Calculated properties

HSE06 gives Br4 Pu1 Sr1 [R-3m, rhombohedral] a computed band gap of 1.50 eV. r²SCAN gives La3Sc [Pm-3m] a computed band gap of 0.00 eV. HSE06 gives Cs2Mg3VF12 [C2/m] a computed band gap of 3.43 eV. HSE06 predicts that As6 Ba3 La2 U1 [C2/m, monoclinic] has a computed band gap of 1.03 eV. HSE06 gives Bi2 Br1 Ir1 S4 [C2/m, monoclinic] a computed band gap of 1.45 eV. HSE06 predicts that Mo2TeS3 [P3m1] has a computed band gap of 0.57 eV. HSE06 gives TaVO4 [P21/c] a computed band gap of 2.55 eV. HSE06 predicts that Ba2 Ca1 O6 Se1 [Fm-3m, cubic] has a computed band gap of 4.26 eV. HSE06 predicts that Ge1 Rh2 Si1 Sr2 [P4mm, tetragonal] has a computed band gap of 0.00 eV. HSE06 gives CeYBr3 [C2/m] a computed band gap of 1.03 eV. HSE06 gives Br6 K1 Li1 Ru1 [P312, trigonal] a computed band gap of 1.57 eV. HSE06 predicts that Br4 O3 U2 [C2/m, monoclinic] has a computed band gap of 2.79 eV. HSE06 gives MgPdPt2O6 [Cmmm] a computed band gap of 2.17 eV. HSE06 gives C1 La14 O7 Sb8 [P4bm, tetragonal] a computed band gap of 0.00 eV. HSE06 predicts that Bi1 Na1 Po2 [R-3m, rhombohedral] has a computed band gap of 0.76 eV. r2SCAN+U gives Mn3 Nd1 O12 V4 [R-3, rhombohedral] (remark: 4f levels left out) a computed band gap of 0.48 eV. r²SCAN gives Dy1 Ga3 [Pm-3m, cubic] (remark: 4f levels left out) a computed band gap of 0.00 eV. r²SCAN predicts that Al1 Au2 Ca1 Zn1 [I-4m2, tetragonal] has a computed band gap of 0.00 eV. r²SCAN gives Sr2GeAsN [P21/m] a computed band gap of 0.36 eV. HSE06 gives C7H8AgN3O4 [P-1] a computed band gap of 4.03 eV. HSE06 predicts that C<sub>6</sub>H<sub>4</sub>Cl<sub>2</sub>CuN<sub>2</sub> [P2<sub>1</sub>/c, monoclinic] has a computed band gap of 3.00 eV. HSE06 predicts that cubic BaPbO3 [Pm-3m] has a computed band gap of 0.00 eV. HSE06 predicts that Ag3 Cu4 F12 [I4/mmm, tetragonal] has a computed band gap of 0.00 eV. HSE06 gives Ge1 Na2 Zn1 [Cmcm, orthorhombic] a computed band gap of 0.00 eV.